wurtzite-derived Mg2PN3 (100)/rhombohedral GeTe (11-20); r2SCAN+rVV10; work of separation 0.74 J/m2; shortest interatomic distance across the interface 1.94 Å; interface dipole Δ -1.66 eV